compound & symmetry & functional & cell volume per atom [A^3/atom] \\
\hline
CaYZn$_{4}$ & Immm & MACE-MPA-0 (machine-learned potential) & 21.1 \\
HfPd & Cmcm & WC & 18.1 \\